Computed values

Compound & Symmetry & Method & r2SCAN band gap before spin-orbit correction [eV] \\
\hline
Na2CaCeTe4 & No. 10 & r2SCAN meta-GGA & 0.63 \\
Cs2K2OBr2 & No. 139 & r2SCAN meta-GGA & 1.75 \\
C8H12CdN6O4S2 & No. 14 & r2SCAN meta-GGA & 3.26 \\
gallium vanadate (GaVO4) & No. 30 & r2SCAN meta-GGA & 2.31 \\
NaIn2SbO6 & No. 146 & r2SCAN meta-GGA & 2.18 \\
C8H10N8O2 & No. 14 & r2SCAN meta-GGA & 3.18 \\
C2H6OSe & P-1 & r2SCAN meta-GGA & 4.12 \\
Li2Cu2HfS4 & No. 12 & r2SCAN meta-GGA & 0.53 \\
CaLa2H8 & No. 71 & r2SCAN meta-GGA & 1.66 \\
C22H34Cu2I2O4S4 & C2/m & r2SCAN meta-GGA & 2.53 \\
C10H6Cl2N2O2 & No. 14 & r2SCAN meta-GGA & 2.77 \\
K3LiZn2F8 & No. 164 & r2SCAN meta-GGA & 5.57 \\
Na3AgO2 & No. 72 & r2SCAN meta-GGA & 1.53 \\
C13H8ClNO4 & No. 9 & r2SCAN meta-GGA & 2.47 \\
cubic perovskite cesium magnesium fluoride & - & r2SCAN meta-GGA & 8.00 \\
Cs2TeBr4Cl2 & No. 139 & r2SCAN meta-GGA & 2.20 \\